BaY4Si5O17 (P2_1/m), vacant barium site by DFT-HSE06 (remark: further charges may be stable) → (2+/+) level relative to the valence band maximum 1.05 eV, (2+/+) level's depth below the conduction band minimum 5.59 eV, (+/2−) level relative to the valence band maximum 1.26 eV, (+/2−) level's depth below the conduction band minimum 5.38 eV
Sc7BCl12(21-31) surface (R3), Cl termination above Cl and Cl, from the bulk band edges by DFT-r2SCAN → electron affinity 3.62 eV
alpha-quartz GeO2 (P3121), Mg on Ge's site by DFT-HSE06 (remark: the host may rearrange around Mg_Ge(+1); the host may rearrange around Mg_Ge(+2)) → (2+/+) level relative to the valence band maximum 0.68 eV, (2+/+) level's depth below the conduction band minimum 4.78 eV
molybdenite (molybdenum disulfide) (P6_3/mmc), niobium on the molybdenum site adjacent to fluorine on the sulfur site by DFT-HSE06 → magnetic moment (q = 0) 0 Bohr magnetons, magnetic moment (q = -1) 1 Bohr magnetons
GexFe1−xSe2 (x = 0.938) (I-42d), chemically disordered alloy by r²SCAN+rVV10 → ⟨dNN(Ge–Se)⟩ 2.37 Å, ⟨dNN(Fe–Se)⟩ 2.34 Å
Ca6Au5Ge (Cmmm), neutral Ge vacancy, Ge-rich by DFT-r2SCAN → unrelaxed E_form 1.11 eV
2H-tungsten diselenide (P6_3/mmc), tin on the selenium site by r²SCAN+rVV10 with HSE06 band edges → ZPL energy for electron capture by the 0 charge state 0.87 eV, dFC (electron capture, initial charge state 0) 0.14 eV, average phonon energy ⟨ħω⟩ for electron trapping at a defect of charge 0 18 meV, lower bound on the Huang–Rhys factor S for electron capture in charge state 0 7.8, classical electron capture barrier for charge state 0 0.97 eV, vertical emission energy for radiative electron capture by the 0 state 0.73 eV
Li2(OH)I (Pnma), fluorine on the oxygen site by r²SCAN with HSE06 band edges → (+/−) level relative to the valence band maximum 2.77 eV, (+/−) level's depth below the conduction band minimum 2.69 eV